DFT results

rev-vdW-DF2 run on SiO₂(101) (α-cristobalite, 4.9 single silanols/nm²), band of the rock of NH2 bonded to Mo (one mode per cell) at the reacting site after the step O-MoCl4* + NH3 → O-MoCl3(NH2)* + HCl (earlier: MoCl5 binds at O-H and loses Cl as HCl), supercell cross-section 1.6 nm² (remark: not checked against measurements; the product may have lower forms) finished: infrared intensity I_⊥ (per cell, field perpendicular to the surface plane) = 1.0 km/mol
rev-vdW-DF2 run on otherwise H-passivated (110) surface of Si, band of the rock of GeH3 bonded to Si (mixed with the motion of the slab's own bonds; 2 modes per cell) at the reacting site before the step GeH3* → GeH* + H2(g) (at two bonded surface atoms (Si-GeH3 and Si-H)), supercell cross-section 1.3 nm² (remark: not checked against measurements) finished: infrared intensity I_⊥ (per cell, field perpendicular to the surface plane) = 1.5 km/mol